Computed values

With r²SCAN on r²SCAN+rVV10 geometries, we obtain for 2H-MoTe<sub>2</sub> (P63/mmc) doped on the Te site to N/(N + Te) = 6.25% (1.6×10²¹ cm⁻³) (layered bulk, neutral dopants in a periodic supercell, undoped r2SCAN+rVV10 lattice parameters, without SOC) (remark: not checked against measurements) a shift of the lowest split CBM level upon doping of 0.147 eV, a fraction of conduction-band-edge spectral weight in the lowest of the split levels of 59 %, an energy shift on doping of the second-lowest component of the split conduction band minimum of 0.335 eV and a spectral weight (split conduction band edge, 2nd-lowest level) of 8 %.
Calculations on Zr-doped cubic SrTiO<sub>3</sub> (Pm-3m) with 6.25% of the Ti sites substituted (1.0×10²¹ cm⁻³) (neutral dopants in a periodic supercell, undoped r2SCAN lattice parameters, without SOC) with LAK on r²SCAN geometries (remark: not checked against measurements; forms that distort the whole host were lower) yield a shift of the lowest split CBM level upon doping of 0.040 eV, a fraction of conduction-band-edge spectral weight in the lowest of the split levels of 87 %, an energy shift on doping of the second-lowest component of the split conduction band minimum of 0.264 eV and a spectral weight (split conduction band edge, 2nd-lowest level) of 12 %.
Calculations on C-doped AlP (F-43m, 6.25% of Al sites substituted, 1.5×10²¹ cm⁻³) (neutral dopants in a periodic supercell, undoped r2SCAN lattice parameters, without SOC) with LAK on r²SCAN geometries (remark: not checked against measurements) yield a majority-spin energy shift due to doping of the lowest-lying state of the split conduction band bottom of -0.044 eV, a spectral weight of the lowest sublevel of the split conduction band edge (majority spin) of 90 %, an energy shift upon doping of the second-lowest majority-spin level of the split conduction band minimum of 1.443 eV and a w<sub>2</sub> of the split conduction band minimum (majority spin) of 8 %.
Calculations on Be-substituted Ge (Fd-3m, dopant site fraction 3.12%, dopant density 1.4×10²¹ cm⁻³) (periodic neutral impurities, r2SCAN lattice of the undoped host, spin-orbit coupling neglected, conduction band minimum taken at the L point) with r2SCAN (remark: not checked against measurements) yield a shift of the lowest split CBM level upon doping of 0.113 eV, a fraction of conduction-band-edge spectral weight in the lowest of the split levels of 74 %, an energy shift on doping of the second-lowest component of the split conduction band minimum of 0.471 eV and a spectral weight (split conduction band edge, 2nd-lowest level) of 20 %.